IrAg2NiAl4 in Fmm2, No. 42 / PBEsol+DMFT / largest lasting moment of a d shell in the paramagnet: 0.043 μB / largest instantaneous moment of a d shell: 0.933 μB / mass enhancement of the quasiparticles: 1.055
Ta5Nb2 in I4/mmm, No. 139 / PBEsol+DMFT / largest lasting moment of a d shell in the paramagnet: 0.132 μB / largest instantaneous moment of a d shell: 1.740 μB / mass enhancement of the quasiparticles: 1.035
ε-iron monosilicide / PBEsol+DMFT / largest lasting moment of a d shell in the paramagnet: 0.288 μB / largest instantaneous moment of a d shell: 1.604 μB
MnNiSn in F-43m, No. 216, Al_Ni, sublattice concentration 1/8 / PBEsol+DMFT / largest lasting moment of a d shell in the paramagnet: 3.554 μB / largest instantaneous moment of a d shell: 3.705 μB
TiVRhGa in F-43m, No. 216, Ru_Rh, sublattice concentration 1/8 / PBEsol+DMFT / largest lasting moment of a d shell in the paramagnet: 2.605 μB / largest instantaneous moment of a d shell: 2.947 μB
CrRhPt14 in P4/mmm / PBEsol+DMFT / largest lasting moment of a d shell in the paramagnet: 3.329 μB / largest instantaneous moment of a d shell: 3.609 μB
NiAl4 in I4/mmm, (110) surface, 3.9 Å film / PBEsol+DMFT / largest lasting moment of a d shell in the paramagnet: 0.037 μB / largest instantaneous moment of a d shell: 0.927 μB / mass enhancement of the quasiparticles: 1.048
Ir2CoZn (11-20) in R3m, No. 160, film 4.0 angstroms in thickness / PBEsol+DMFT / largest lasting moment of a d shell in the paramagnet: 1.348 μB / largest instantaneous moment of a d shell: 1.785 μB / mass enhancement of the quasiparticles: 3.162
ZrVMn4 in F-43m, No. 216 / PBEsol+DMFT / largest lasting moment of a d shell in the paramagnet: 1.124 μB / largest instantaneous moment of a d shell: 2.361 μB
Mn7Co in Fm-3m, No. 225, Ni_Co, sublattice concentration 1/4 / PBEsol+DMFT / largest lasting moment of a d shell in the paramagnet: 0.656 μB / largest instantaneous moment of a d shell: 2.118 μB
HfRhCoGa in F-43m, No. 216 / PBEsol+DMFT / largest lasting moment of a d shell in the paramagnet: 0.539 μB / largest instantaneous moment of a d shell: 1.471 μB / mass enhancement of the quasiparticles: 1.714
YTiIr2Al in I-4m2, (100) surface, 4.0 Å film / PBEsol+DMFT / largest lasting moment of a d shell in the paramagnet: 0.222 μB / largest instantaneous moment of a d shell: 1.585 μB / mass enhancement of the quasiparticles: 1.125
Ru7CuAl6 in P4/mmm, No. 123, Cd_Al (site 1 of 3), 8.33% Cd-doped / PBEsol+DMFT / largest lasting moment of a d shell in the paramagnet: 0.306 μB / largest instantaneous moment of a d shell: 1.512 μB
Ta4FeP in P4/mcc / PBEsol+DMFT / largest lasting moment of a d shell in the paramagnet: 0.191 μB / largest instantaneous moment of a d shell: 1.732 μB
Co2Pd2Ni5 in C2/m, No. 12 / PBEsol+DMFT / largest lasting moment of a d shell in the paramagnet: 1.558 μB / largest instantaneous moment of a d shell: 1.862 μB / mass enhancement of the quasiparticles: 3.498
ZrRuI6 in P31m, No. 157, neutral Ru_i, 24-atom supercell / PBEsol+DMFT / largest lasting moment of a d shell in the paramagnet: 0.348 μB / largest instantaneous moment of a d shell: 1.509 μB
K2TiWN4 in I-4, neutral Ti-on-K antisite (site 1 of 2), 40-atom cell / PBEsol+DMFT / largest lasting moment of a d shell in the paramagnet: 1.927 μB / largest instantaneous moment of a d shell: 2.055 μB
Fe3Ni20B6 in Fm-3m, No. 225 / PBEsol+DMFT / largest lasting moment of a d shell in the paramagnet: 2.795 μB / largest instantaneous moment of a d shell: 2.949 μB
MnRuCoSn in F-43m, No. 216 / PBEsol+DMFT / largest lasting moment of a d shell in the paramagnet: 3.566 μB / largest instantaneous moment of a d shell: 3.726 μB
lutetium manganite in Pnma, No. 62, Pb_Mn, 12.5% Pb-doped / PBEsol+DMFT / largest lasting moment of a d shell in the paramagnet: 3.890 μB / largest instantaneous moment of a d shell: 3.977 μB
ordered WVS2.5Te1.5 in Pm, No. 6 / PBEsol+DMFT / largest lasting moment of a d shell in the paramagnet: 0.451 μB / largest instantaneous moment of a d shell: 1.885 μB / mass enhancement of the quasiparticles: 1.254
PtNiSi in P4/nmm, No. 129, In_Si, sublattice concentration 1/8 / PBEsol+DMFT / largest lasting moment of a d shell in the paramagnet: 0.026 μB / largest instantaneous moment of a d shell: 0.956 μB
FeNi5Ga2 (1 0 0) in I4/mmm, No. 139, film 3.7 angstroms in thickness / PBEsol+DMFT / largest lasting moment of a d shell in the paramagnet: 2.731 μB / largest instantaneous moment of a d shell: 2.877 μB
Ba3NiSb2O9 in P-3m1, No. 164, Sn_Sb, sublattice concentration 1/4 / PBEsol+DMFT / largest lasting moment of a d shell in the paramagnet: 1.850 μB / largest instantaneous moment of a d shell: 1.891 μB